Computed values

[r2SCAN] ordered In0.25Al0.75P (space group P-43m, #215), titanium substituting for indium (Ti(In)), ordered phase of the alloy: Bader charge of the Ti atom (defect charge +1) = 1.66 e, Bader charge of the Ti atom (defect charge 0) = 1.54 e, Bader charge of the Ti atom (defect charge -1) = 1.33 e